Fe2Li3O6 [#12] was studied in r²SCAN+U, where its plasma frequency ω_p equals 0.26 eV, its RMS Fermi velocity equals 0.88 ×10⁵ m/s, its ρ_0 × λ equals 698 ×10⁻¹⁶ Ω m², its minimum plasma energy ħω_p equals 0.19 eV, its maximum plasma energy ħω_p equals 0.30 eV and its product of resistivity and electron mean free path along the most favourable axis equals 533 ×10⁻¹⁶ Ω m².

Within r2SCAN, Cr2Al [I4/mmm] is found to have a plasma frequency ω_p of 1.03 eV, an RMS Fermi velocity of 2.57 ×10⁵ m/s, a ρ_0 × λ of 136 ×10⁻¹⁶ Ω m², a minimum plasma energy ħω_p of 0.74 eV, a maximum plasma energy ħω_p of 1.15 eV and a product of resistivity and electron mean free path along the most favourable axis of 114 ×10⁻¹⁶ Ω m².

Within r2SCAN, Ag2GaZn [#44] is found to have a plasma frequency ω_p of 8.08 eV, an RMS Fermi velocity of 12.9 ×10⁵ m/s, a ρ_0 × λ of 10.1 ×10⁻¹⁶ Ω m², a minimum plasma energy ħω_p of 8.00 eV, a maximum plasma energy ħω_p of 8.18 eV and a product of resistivity and electron mean free path along the most favourable axis of 9.82 ×10⁻¹⁶ Ω m².

Within r2SCAN, CInMoSc2 [#123] is found to have a plasma frequency ω_p of 2.95 eV, an RMS Fermi velocity of 3.41 ×10⁵ m/s, a ρ_0 × λ of 22.2 ×10⁻¹⁶ Ω m², a minimum plasma energy ħω_p of 2.35 eV, a maximum plasma energy ħω_p of 3.89 eV and a product of resistivity and electron mean free path along the most favourable axis of 13.8 ×10⁻¹⁶ Ω m².